Within r2SCAN, the (11-20) surface of VTlF2 [R-3m] (4.9 Å film) is found to have a γ_surf of 0.72 J/m2.
A (101̄0)-oriented surface of Sr₂Ag₆In [P3̄m1] (15.9 Å film) was studied in PET-OMAD-S (machine-learned potential), where its γ_surf equals 0.70 J/m2.
Within HSE06, a (001)-oriented surface of CoSn₄ [I4₁/acd] (11.5 Å film) (remark: doubtful: it includes the strain energy of another functional's geometry) is found to have a γ_surf of 0.61 J/m2.
A (100)-oriented surface of Cu₂NiO₃ [Pmmn] (3.9 Å film) was studied in MACE-MPA-0 (machine-learned potential) (remark: not the ground state), where its γ_surf equals 0.91 J/m2.
The (100) surface of TiAu4 [I4/m] (9.7 Å film) was studied in HSE06 (remark: doubtful: it includes the strain energy of another functional's geometry), where its γ_surf equals 1.71 J/m2.
Within PET-OMAD-S (machine-learned potential), a (110)-oriented surface of RuWO₅ [Pmma] (6.7 Å film) is found to have a γ_surf of 1.65 J/m2.
Within BLYP, a (112̄0)-oriented surface of PdAg [P6̄m2] (7.0 Å film) (remark: doubtful: it includes the strain energy of another functional's geometry) is found to have a γ_surf of 0.75 J/m2.
A (100)-oriented surface of Mg₂Au₂Ag₃ [C2/m] (8.8 Å film) was studied in AM05 (remark: doubtful: it includes the strain energy of another functional's geometry), where its γ_surf equals 1.35 J/m2.
Within r2SCAN, a (100)-oriented surface of ordered ZnSe₀.₂Te₀.₈ [I4̄m2] (8.5 Å film) is found to have a γ_surf of 0.32 J/m2.
A (112̄0)-oriented surface of Mg₂CdZnTe₄ [R3m] (6.7 Å film) was studied in MACE-MPA-0 (machine-learned potential), where its γ_surf equals 0.25 J/m2.
A (100)-oriented surface of CaAl₂Te₄ [I422] (8.0 Å film) was studied in HSE06, where its γ_surf equals 0.10 J/m2.
Within r2SCAN, a (001)-oriented surface of Ru₂CoAl₂ [I4/mmm] (21.1 Å film) is found to have a γ_surf of 1.30 J/m2.